compound	space group	system	functional	result
Zr2InAl	P4/mmm	(110) surface, 6.5 Å film	LDA	work function Φ 4.0 eV
intermetallic Zr12PdIn3	P4/mmm	-	PET-OMat-S (machine-learned potential)	C44 31.49 GPa; Voigt-Reuss-Hill Poisson ratio ν_VRH 0.347